According to DFT (PBEsol), Co (space group Fm-3m) (sheared along [-1-12] on (111), cell otherwise free to relax) (remark: past the first instability in PBEsol) has a strain normal to the shear plane at 17.5% shear strain of 1.8 %, a strain normal to the shear plane at 21% shear strain of 2.8 %, a strain normal to the shear plane at 24.5% shear strain of 4.1 %, a strain normal to the shear plane at 28% shear strain of 5.4 % and a strain normal to the shear plane at 31.5% shear strain of 6.6 %.
At the DFT (PBEsol) level, Fe (space group Im-3m) (sheared along [11-1] on (112), cell otherwise free to relax) shows a strain normal to the shear plane at 1.4% shear strain of -0.1 %, a strain normal to the shear plane at 3.5% shear strain of -0.3 %, a strain normal to the shear plane at 7% shear strain of -0.3 %, a strain normal to the shear plane at 10.5% shear strain of 0.0 %, a strain normal to the shear plane at 14% shear strain of 0.7 % and a strain normal to the shear plane at 17.5% shear strain of 1.4 %.
At the DFT (r2SCAN) level, MoSi2 (space group P6222) (C40-type, sheared along [1-100] on the (11-21) plane, remaining stresses relaxed to zero) (remark: treated as a metal, though r2SCAN gives it a small gap) shows a strain normal to the shear plane at 1.4% shear strain of 0.0 %, a strain normal to the shear plane at 3.5% shear strain of 0.1 %, a strain normal to the shear plane at 7% shear strain of 0.5 %, a strain normal to the shear plane at 10.5% shear strain of 1.2 %, a strain normal to the shear plane at 14% shear strain of 2.1 % and a strain normal to the shear plane at 17.5% shear strain of 3.4 %.
At the DFT (r2SCAN) level, RhAl (space group Pm-3m) (sheared along [001] on (110), cell otherwise free to relax) (remark: past the first instability in r2SCAN) shows a strain normal to the shear plane at 21% shear strain of 4.9 %, a strain normal to the shear plane at 24.5% shear strain of 6.1 %, a strain normal to the shear plane at 28% shear strain of 7.4 %, a strain normal to the shear plane at 31.5% shear strain of 8.7 % and a strain normal to the shear plane at 35% shear strain of 10.0 %.
At the DFT (r2SCAN) level, ZrSi2 (space group Cmcm) (C49, cell axes c < a < b, shear loading in the (100)[001] system with the other stress components held at zero) (remark: past the first instability in r2SCAN) shows a strain normal to the shear plane at 14% shear strain of 2.4 %, a strain normal to the shear plane at 17.5% shear strain of 3.6 %, a strain normal to the shear plane at 21% shear strain of 5.2 %, a strain normal to the shear plane at 24.5% shear strain of 6.7 % and a strain normal to the shear plane at 28% shear strain of 8.3 %.
According to DFT (r2SCAN), GaSb (space group F-43m) (biaxial tension, ε_xx = ε_yy, σ_zz = 0, z ⊥ (111)) has a perpendicular strain ε_⊥ at an in-plane biaxial strain of 12% of -4.5 %, a perpendicular strain ε_⊥ at an in-plane biaxial strain of 14% of -5.1 %, a perpendicular strain ε_⊥ at an in-plane biaxial strain of 16% of -5.7 %, a perpendicular strain ε_⊥ at an in-plane biaxial strain of 18% of -6.3 %, a perpendicular strain ε_⊥ at an in-plane biaxial strain of 20% of -7.1 % and a perpendicular strain ε_⊥ at an in-plane biaxial strain of 22% of -7.9 %.
According to DFT (r2SCAN), CrSi2 (space group P6222) (C40-type, sheared along [1-100] on the (11-21) plane, remaining stresses relaxed to zero) has a strain normal to the shear plane at 1.4% shear strain of 0.0 %, a strain normal to the shear plane at 3.5% shear strain of 0.1 %, a strain normal to the shear plane at 7% shear strain of 0.6 %, a strain normal to the shear plane at 10.5% shear strain of 1.3 %, a strain normal to the shear plane at 14% shear strain of 2.2 % and a strain normal to the shear plane at 17.5% shear strain of 3.4 %.
According to DFT (r2SCAN), CuI (space group F-43m) (sheared along [1-10] on (111), cell otherwise free to relax) has a strain normal to the shear plane at 42% shear strain of -2.2 % and a strain normal to the shear plane at 43.8% shear strain of -2.3 %.